triclinic C12H22Br2MgN10O6 (space group P-1, no. 2) / r2SCAN+rVV10 / B_0 17 GPa